Simulation summary

With HSE06 hybrid DFT, we obtain for TiMnH6 (R-3m) a calculated VBM–CBM gap of 0.00 eV.
With DFT (PBEsol), we obtain for CsICl6 (R-3) a calculated VBM–CBM gap of 2.44 eV.
Calculations on C50H56F4N4S2 (P-1) with r2SCAN+D3(BJ) yield a calculated VBM–CBM gap of 0.44 eV.
Calculations on NbLa3O7 (Cmcm) (uniaxial strain ∥ [010]: +0.8%) with HSE06 hybrid DFT yield a calculated VBM–CBM gap of 4.48 eV. In the lab, unstrained NbLa3O7 (phase not stated) shows a band gap of 3.9 eV (powder).